{"formula": "the reaction CH3C(CH2)CH3* + O* → CH3C(CH2)CH2* + OH* on Mo(111)", "xc": "optB88-vdW//rev-vdW-DF2", "remark": "not checked against measurements", "reaction energy (each species adsorbed separately) [eV]": 0.20}
{"formula": "amorphous In-Ga-Zn-O (In:Ga:Zn = 5:1:3)", "case": "O atom (bonded to 3 In and 1 Zn at 1.94 to 2.22 Å), no defects, quench #3", "xc": "HSE06 on r2SCAN geometries", "remark": "such values missed their lab check; a learned potential made the glass", "quadrupole coupling C_Q of ¹⁷O [MHz]": 2.83}
{"formula": "C (carbon)", "sg": "Fd-3m, no. 227", "case": "C interstitial adjacent to a C interstitial, charge +1, C2h symmetry, local vibrational mode: the highest of 5 found about its light atoms, shared by the defect's C and C", "xc": "HSE06 at r2SCAN's lattice", "remark": "the defect has a further local mode, which wasn't calculated", "harmonic wavenumber [cm-1]": 1988}
{"formula": "gaseous SnOF", "case": "name: fluorooxotin", "xc": "ωB97X-D3(BJ)", "zero-point energy [eV]": 0.083}
{"formula": "vertical heterostructure of WSe2, MoSe2 and WSe2 monolayers stacked AbA BaB AbA from the bottom up", "case": "atomic planes listed from the bottom, A/B/C for anions, layers strained to share one in-plane unit cell", "xc": "r2SCAN+rVV10", "remark": "not checked against measurements", "spacing between the facing atomic planes of layers 1 and 2 (from the bottom) [Å]": 3.261, "spacing between the facing atomic planes of layers 2 and 3 (from the bottom) [Å]": 3.261}
{"formula": "In4AsP3", "sg": "P-43m, no. 215", "case": "P-site Cl, chemically ordered alloy", "xc": "r2SCAN+rVV10 with HSE06 band edges", "transition level above valence band (+2/0) [eV]": 0.98, "transition level below conduction band (+2/0) [eV]": 0.17}
{"formula": "Cl_O in a-InGaZnO4", "case": "at an O site originally bonded to Ga at 1.93 Å, Zn at 1.95 Å, Ga at 1.97 Å", "xc": "DD-PBE0", "remark": "a learned potential made the glass; not checked against measurements; one site in one model", "reaction energy of filling the O vacancy (negative if favourable) (from ½Cl2, charge 0 when empty and +1 when filled, Fermi level at the conduction band minimum) [eV]": -2.23, "reaction energy of filling the O vacancy (negative if favourable) (from ½Cl2, charge +2 when empty and +1 when filled, Fermi level at the conduction band minimum) [eV]": -1.87}
{"formula": "the reaction TiCpCl* → TiCl* + (Cp)* on Al-terminated γ-TiAl(110)", "xc": "r2SCAN+rVV10//rev-vdW-DF2", "remark": "this method puts whole depositions too far uphill; the energy of spin polarization is rev-vdW-DF2's; the slab's lower magnetic state isn't used", "reaction energy (each species adsorbed separately) [eV]": 1.66}
{"formula": "gaseous GaMe(OSiMe3)", "case": "name: methyl(trimethylsiloxo)gallium", "xc": "ωB97X-D3(BJ)", "Ga-C distance (center to ligand) [Å]": 1.995, "Ga-O distance [Å]": 1.796, "C-Ga-O angle [degrees]": 113}
{"formula": "W (tungsten)", "sg": "Im-3m, no. 229", "case": "S interstitial defect", "xc": "LAK + defect scattering theory", "remark": "spin-orbit coupling would change it", "residual resistivity in the dilute limit [μΩ cm per at.%]": 22.7}
{"formula": "Gd-doped, O-deficient tetragonal ZrO2 (P42/nmc) with Gd on 6.25% of cation sites and compensating vacancies on 1.56% of O sites", "case": "coherent with the (111) plane of the polar phase at -1% biaxial strain, in its own most stable orientation, one SQS supercell (Zr30Gd2O63)", "xc": "r2SCAN+rVV10", "mean Born effective charge of Gd [e]": 4.07, "mean Born effective charge of Zr [e]": 5.43, "mean Born effective charge of O [e]": -2.72}
{"formula": "the reaction cyclo[CH(O)CHCHCHCHCH]* → cyclo[CCHCH(O)CHCHCH]* + H* on Ru(10-15)", "xc": "rev-vdW-DF2", "C-H distance in the transition state (breaking bond) [Å]": 1.53, "magnitude of the transition state's imaginary frequency (rigid slab) [cm-1]": 809, "net Bader charge on the adsorbate in the transition state [e]": -1.12, "zero-point correction to the forward barrier [eV]": -0.20}